Within DD-PBE0 on HSE06 geometries, the (C_Si–Mg_Si) defect complex in 4H-carborundum (4H polytype, charge +1, spin 3/2, on the hexagonal site of Si and the quasi-cubic site of Si, about Cs symmetry, nucleus: Si with 4 C at 1.87 to 1.88 Å, 1.87 Å from the atom with the most spin) (remark: the isotropic part lacks core polarization) is found to have an isotropic ²⁹Si hyperfine coupling a of 9.47 MHz and an axial ²⁹Si hyperfine coupling b (A∥ = a + 2b) of 0.20 MHz. The (Al_Si–Al_Si) defect complex in zircon (ZrSiO4) (charge -1, spin 1/2, about Cs symmetry, nucleus: Si with 4 O at 1.62 to 1.63 Å, 3.55 Å from the atom with the most spin, mean of 2 alike) was studied in PBEsol on HSE06 geometries (remark: this charge is never the stable one; the isotropic part lacks core polarization), where its isotropic ²⁹Si hyperfine coupling a equals 1.80 MHz and its axial ²⁹Si hyperfine coupling b (A∥ = a + 2b) equals -0.16 MHz. Within DFT-HSE06, the (Si_Hf–O_i) defect complex in orthorhombic hafnium(IV) oxide in Pca21 (charge -1, spin 1/2, about C1 symmetry, nucleus: Si with 6 O at 1.75 to 2.00 Å, part of the defect, 1.76 Å from the atom with the most spin) (remark: this charge is never the stable one; the electron may be partly the host's own; the isotropic part lacks core polarization) is found to have an isotropic ²⁹Si hyperfine coupling a of 18.6 MHz and an axial ²⁹Si hyperfine coupling b (A∥ = a + 2b) of -0.89 MHz. Within r2SCAN on HSE06 geometries, the (Sb_Si–Te_Si) defect complex in diamond cubic elemental silicon in Fd-3m (charge 0, spin 1/2, about C3v symmetry, nucleus: Si with 4 Si at 2.36 Å, 4.46 Å from the atom with the most spin, mean of 3 alike) (remark: the cell is far too small for this state; the isotropic part lacks core polarization) is found to have an isotropic ²⁹Si hyperfine coupling a of -21.1 MHz and an axial ²⁹Si hyperfine coupling b (A∥ = a + 2b) of 0.15 MHz.